Within r2SCAN+rVV10 with HSE06 band edges, trigonal selenium(10-10) covered by cubic cadmium selenide (111)A is found to have a VBO (film − the substrate) of 0.253 eV and a CBO (film − the substrate) of 0.0687 eV.